DFT results

With r2SCAN+D3(BJ), we obtain for Ag2ZnGa (I-4m2) (remark: doubtful: it includes the strain energy of another functional's geometry) an enthalpy of formation of 0.02 eV atom⁻¹.
With TM, we obtain for BaYNO (P4/mmm) an enthalpy of formation of -1.87 eV atom⁻¹.
Calculations on MgZn$_2$S$_2$Se (P3m1, trigonal) with PBEsol yield an enthalpy of formation of -0.95 eV atom⁻¹.
Calculations on the Au-Ag-Pd compound Au$_6$AgPd (Cmmm, orthorhombic) with r2SCAN yield an enthalpy of formation of -0.08 eV atom⁻¹.